Computed values

CH2CHCH2-precovered Ir(211) (1.8 CH2CHCH2 per nm²) with adsorbed HCO, supercell area of 1.09 nm² / rev-vdW-DF2 (remark: this method missed its lab check on clean surfaces) / ΔE_f (vs. CH4(g), H2O(g), H2(g)) 0.70 eV / change in adsorption energy relative to the clean surface (positive = weaker binding) 0.05 eV
amorphous gallium zinc oxide (Ga:Zn = 5:1 in atomic ratio) with interstitial oxygen, site that relaxes to a peroxide ion in charge state 0, with one O bonded to Ga at 2.00 Å and Zn at 2.32 Å and the second O to two Ga at 1.89 and 1.93 Å, E_F = E_CBM, μ referenced to ½O2 / DFT-HSE06 (remark: a learned potential made the glass; not checked against measurements, and a related check on crystals missed; a single hole may be bound too weakly; one site in one model) / E_form, charge state -1 -0.50 eV
an O vacancy near the interface of GeO2 on Ge(111), 0.6 Å into the amorphous GeO2 from interface 1, at a site bonded to 2 Ge, Fermi level at the VBM of Ge, against O2 molecules / HISS (remark: one site in one model; not converged with the cell's size; not checked against measurements) / E_form(q = +2) 4.52 eV
OOH adsorbed on Rh(111) precovered with 3.0 PF3 per nm², 1.01 nm² cell / optB88-vdW//rev-vdW-DF2 (remark: the same calculation in rev-vdW-DF2 missed its lab check on clean surfaces; an adsorbed state may be short-lived) / formation energy ΔE_f with respect to gaseous H2O and H2 2.92 eV
CH3CH2CH2C adsorbed on Al/Cu-terminated η2-CuAl (001) (b < c < a axis convention) / RPBE//rev-vdW-DF2 (remark: the same calculation in rev-vdW-DF2 missed its lab check) / formation energy ΔE_f with respect to gaseous CH4 and H2 4.34 eV
CH3NCH adsorbed on Si-terminated IrSi(011) (axes b < a < c) precovered with 7.6 Si per nm², 1.57 nm² cell / optB88-vdW//rev-vdW-DF2 (remark: the same calculation in rev-vdW-DF2 missed its lab check on clean surfaces) / ΔE_f (vs. CH4(g), NH3(g), H2(g)) 0.56 eV / change in adsorption energy relative to the clean surface (positive = weaker binding) -0.91 eV
gallium vacancy near the heterointerface of pseudomorphic Al0.25Ga0.75N grown on GaN(0001), 3.5 Å into the Al0.25Ga0.75N from interface 2, the N face, (000-1), of GaN against Al0.25Ga0.75N, at a site bonded to 4 N, Fermi level at the VBM of GaN, against α-Ga / HISS (remark: one site in one model; a hybrid's energy for a metal is a doubtful reference; not checked against measurements) / E_form(q = 0) 8.12 eV / E_form(q = -1) 9.73 eV / E_form(q = -2) 11.85 eV / E_form(q = -3) 14.44 eV
CCC adsorbed on the Al/Ru termination of RuAl(110) / RPBE//rev-vdW-DF2 (remark: the same calculation in rev-vdW-DF2 missed its lab check) / formation energy ΔE_f with respect to gaseous CH4 and H2 5.67 eV